DFT results

Q: What does PBEsol give for the (010) surface of PtNiGeSi in Pmc21 (17.9 Å film) (remark: doubtful: it includes the strain energy of another functional's geometry)?
A: The surface energy is 2.1 J/m2.

Task: estimate the PBEsol result for Si substituting for C in C in Fd-3m (1 in 54).
Answer: substitution energy 4.3 eV